r2SCAN run on Sr2TiNbO6 (No. 12) (remark: doubtful: it includes the strain energy of another functional's geometry) finished: formation energy from the elements = -3.29 eV/atom
r2SCAN+D3(BJ) run on BaSbTe2F (No. 14) finished: formation energy from the elements = -1.74 eV/atom
HSE06 run on Sc2Hf3N4 (No. 164) finished: formation energy from the elements = -1.79 eV/atom
r2SCAN run on TiNiCo2 (No. 123) (remark: doubtful) finished: formation energy from the elements = -0.29 eV/atom
r2SCAN+rVV10 run on Au4AgGa (No. 65) finished: formation energy from the elements = -0.05 eV/atom
r2SCAN+D3(BJ)-ATM run on ZrTaNbSb (No. 139) finished: formation energy from the elements = -0.29 eV/atom
WC run on HgPbSTe (No. 160) finished: formation energy from the elements = -0.13 eV/atom
HSE06 run on scandium niobate (No. 115) finished: formation energy from the elements = -3.13 eV/atom
r2SCAN run on Zr3Co2NiSi3 (No. 156) finished: formation energy from the elements = -0.42 eV/atom
r2SCAN run on MnAu6Zn (No. 12) (remark: doubtful: it includes the strain energy of another functional's geometry) finished: formation energy from the elements = -0.17 eV/atom
MS-B86bl run on Mg2PbHg9S6Te6 (No. 8) (remark: doubtful: it includes the strain energy of another functional's geometry) finished: formation energy from the elements = -0.23 eV/atom
r2SCAN run on FeSiAl (No. 107) finished: formation energy from the elements = -0.23 eV/atom
r2SCAN run on Mg4Cu2S5O (No. 12) (remark: doubtful: it includes the strain energy of another functional's geometry) finished: formation energy from the elements = -1.09 eV/atom
RPA@PBEsol run on Co2Ag (No. 139) (remark: doubtful: it includes the strain energy of another functional's geometry) finished: formation energy from the elements = 0.25 eV/atom
PET-MAD-S 1.6 (machine-learned potential) run on TlGaTe2 (I4/mcm) finished: formation energy from the elements = -0.48 eV/atom
r2SCAN run on SrAl2S4 (I422) finished: formation energy from the elements = -1.69 eV/atom
HSE06 run on MnN2O2 (P-3m1) (remark: doubtful: it includes the strain energy of another functional's geometry) finished: formation energy from the elements = -0.86 eV/atom
PET-OMAD-S+D3(BJ) (machine-learned potential) run on InGa3S4 (No. 160) finished: formation energy from the elements = -0.68 eV/atom
LDA run on Mg2PtO4 (No. 65) (remark: doubtful: it includes the strain energy of another functional's geometry) finished: formation energy from the elements = -2.12 eV/atom
HSE06 run on NaAlSiSe4 (No. 82) finished: formation energy from the elements = -0.90 eV/atom
PBEsol run on AgTaNbSb3 (No. 24) finished: formation energy from the elements = -0.08 eV/atom
optB88-vdW run on LiVPtZn (F-43m) finished: formation energy from the elements = -0.40 eV/atom
OFR2 run on Mg3HgZn3S7 (No. 160) (remark: doubtful: it includes the strain energy of another functional's geometry) finished: formation energy from the elements = -1.04 eV/atom
PBEsol run on In4AlPAs4 (Cm) finished: formation energy from the elements = -0.24 eV/atom